Computed values

compound & space group & system & experiment & functional & remark & result \\
\hline
monoclinic Ba3SrHf2S8 & C2 & - & - & LDA & - & computed band gap 2.73 eV \\
orthorhombic Cd3STe2 & Imm2 & (001)-plane biaxial strain: -3%, cell clamped out of plane & - & HSE06 & - & computed band gap 1.47 eV \\
orthorhombic Ga2Al2As3Sb & Cmm2 & +3% uniaxial deformation along [010], cell otherwise fixed & - & GFN1-xTB (tight binding) & without LO-TO splitting & highest zone-center phonon frequency 315 cm⁻¹ \\
monoclinic Zn7S4TeSe2 & Cm & - & - & SevenNet-l3i5 (machine-learned potential) & - & bulk modulus 62 GPa \\
rhombohedral Bi2Te3 & R-3m & -3.6% uniaxial strain along [1-100] & unstrained Bi2Te3 (R-3m): band gap = 0.15 eV (300 K) & HSE06+D3 & - & computed band gap 0.88 eV \\
high-temperature barium metagermanate & - & - & - & r2SCAN & - & volume 17.1 Å³ per atom \\
orthorhombic MnFe2Pb3 & Cmmm & - & - & PET-OMat-S (machine-learned potential) & - & formation energy 0.32 eV per atom \\
trigonal Mn2Ga2S5 & P-3m1 & - & - & LDA & not the ground state; doubtful & density of states within about 0.2 eV of the Fermi level 0.332 states/eV per atom \\
hexagonal W4TaN5 & P-6m2 & - & - & LDA & - & density of states within about 0.2 eV of the Fermi level 0.414 states/eV per atom \\
trigonal HgMg3Se3Te & P3m1 & -1.2% (11-20) biaxial strain & - & PBEsol & without LO-TO splitting & highest zone-center phonon frequency 285 cm⁻¹ \\
tetragonal ZrRhAl2 & P4/mmm & - & - & r2SCAN & - & density 6.284 g/cm³; mean distance to the nearest neighbour 2.816 Å; lattice constant a 3.983 Å; lattice constant c 4.133 Å; mean distance from the Rh site to its 12 nearest neighbours 2.852 Å \\
TaNi2B4 & Immm & - & - & PET-OMat-S (machine-learned potential) & without LO-TO splitting & highest zone-center phonon frequency 854 cm⁻¹ \\